{"formula": "Si(100)-(2×1), with one F on each dimer atom", "case": "surface F atom (bonded to Hf of the adsorbate; 0.7 Å above the adsorbate-free surface's top heavy atom) beside reacted HfCp(NMe2)3 (split into C9H17FHfN2 (with F from the slab, with no bond to the surface) and C2H6N (on Si)), coverage 0.85 per nm²", "xc": "r2SCAN+rVV10", "remark": "other products may be lower", "surface–adsorbate F–Hf bond length [Å]": 1.99}
{"formula": "fluorinated monoclinic HfO2(-111), with 18.3 F per nm²", "case": "surface F atom (bonded to Hf, and to Al of the adsorbate; 0.1 Å above the adsorbate-free surface's top heavy atom) beside intact adsorbed AlEt3, coverage 0.76 per nm²", "xc": "r2SCAN+rVV10", "remark": "the surface is metastable, as it has a lower form; partly dissociated, with a bond stretched by over 18%; a bond of the surface opens", "r(F-Hf) [Å]": 2.09, "surface–adsorbate F–Al bond length [Å]": 1.83}